When Ba4Au3Al (Pmm2) is calculated with DFT (r2SCAN), the plasma frequency is 2.80 eV, the Fermi velocity v_F (rms) is 4.21 ×10⁵ m/s, the ρ_0 × λ is 28.3 ×10⁻¹⁶ Ω m², the lowest Drude plasma frequency is 1.59 eV, the maximum plasma energy ħω_p is 3.25 eV and the resistivity–mean free path product along the best axis is 20.9 ×10⁻¹⁶ Ω m².
We ran r2SCAN+rVV10 on RbHg2RuBr8 (P-1) and found that its occupation n_4p per Rb atom is 6.0, its occupied Rb 4p band centre relative to the VBM is -10.38 eV, its occupation n_5d per Hg atom is 10, its occupied Hg 5d band centre relative to the VBM is -6.51 eV, its occupation n_4d per Ru atom is 6.8 and its occupied Ru 4d band centre relative to the VBM is -2.26 eV.
When CsLi2TlCl6 (Cm) is calculated with r2SCAN+rVV10, the CBM effective mass is 0.70 mₑ.
When Na3CeI4Br2 (C2) is calculated with r2SCAN+U, the E(VB) − E(VB−1) in the spin channel of the valence-band maximum is 0.55 eV and the energy offset to the valence-band maximum of the other spin channel is 0.55 eV.
When HfPbS4Tl2 (C2/c) is calculated with r2SCAN+rVV10, the electron effective mass m_e* at 23° to [10−1] is 0.24 mₑ, the effective electron mass in the b direction is 0.34 mₑ and the electron effective mass m_e* at 22° to [101] is 0.43 mₑ.
We ran DFT (r2SCAN) on Hf4O (Cmce) and found that its imaginary part of the interband dielectric function at 0.5 eV is 35, its imaginary part of the interband dielectric function at 0.75 eV is 33, its imaginary part of the interband dielectric function at 1 eV is 28, its imaginary part of the interband dielectric function at 1.25 eV is 25, its imaginary part of the interband dielectric function at 1.5 eV is 20 and its imaginary part of the interband dielectric function at 2 eV is 22.
When N2PaSbTh (I4mm) is calculated with r2SCAN shifted to the HSE06 gap, the calculated optical absorption onset relative to E_g is 0.06 eV, the direct-transition absorption onset at α = 10 × 10⁴ cm⁻¹ is 0.91 eV, the 589 nm absorption coefficient due to k-conserving transitions is 32 per μm and the maximum theoretical PV efficiency for a 0.5-micrometer-thick absorber (direct absorption only) is 20.0 %.
When C13H9ClN2O4 (P-1) is calculated with r2SCAN+rVV10, the cell volume per atom is 10 Å3/atom.
We ran DFT (r2SCAN) on Ag2BiPd2 (C2/m) and found that its occupation n_6p per Bi atom is 3.3 and its normalized first moment of the occupied Bi 6p projected density of states about E_F is -4.02 eV.
When K4La3InO8 (R-3m) is calculated with DFT (r2SCAN), the E_form is -2.5 eV atom⁻¹.
We ran DFT (r2SCAN) on CrNpO4(OH)2 (P-1) and found that its E_form is -2.1 eV atom⁻¹.
We ran DFT (r2SCAN) on AuCa2CuN (P21/m) and found that its Ca 3d partial density of states at the Fermi level per eV per Ca atom is 0.32, its Cu 3d partial density of states at the Fermi level per eV per Cu atom is 0.21, its Au 5d partial density of states at the Fermi level per eV per Au atom is 0.047 and its N 2p partial density of states at the Fermi level per eV per N atom is 0.41.
We ran r2SCAN+U on Cl3NaV (C2/c) and found that its average volume of sodium atoms by Bader partitioning is 9.3 Å^3, its average volume of vanadium atoms by Bader partitioning is 11.6 Å^3 and its average volume of chlorine atoms by Bader partitioning is 31.0 Å^3.
When Au3La2Si3 (Pmmn) is calculated with DFT (r2SCAN), the occupation n_5d per La atom is 2.2, the normalized first moment of the occupied La 5d projected density of states about E_F is -2.62 eV, the occupation n_4f per La atom is 0.2, the normalized first moment of the occupied La 4f projected density of states about E_F is -2.07 eV, the occupation n_5d per Au atom is 9.5 and the normalized first moment of the occupied Au 5d projected density of states about E_F is -5.39 eV.
When Ag2Cl4Li (Imma) is calculated with hybrid DFT (HSE06), the calculated direct band gap is 0.88 eV.
When Ga3In2Pd (P63/mmc) is calculated with DFT (r2SCAN), the spectral width of the hyperbolic regime is 0.00 eV and the average interband ε₂ between 800 and 2500 nm is 88.